Calculated properties

According to rev-vdW-DF2, AlClI on Al-terminated Al3Ti(110) (remark: this method missed its lab check) has a ΔE_form (ref. Al(s), HCl(g), HI(g), H2(g)) of -3.52 eV. According to r²SCAN-D4//ωB97X-D3(BJ), the product complex (PC) for the ligand exchange Rh(CH2CHCH2)3(g) + AlCl3(g) → Rh(CH2CHCH2)2Cl(g) + Al(CH2CHCH2)Cl2(g) (singlet) (remark: not checked against measurements) has a ΔH(298 K) relative to separated reactants of -86.2 kJ mol⁻¹.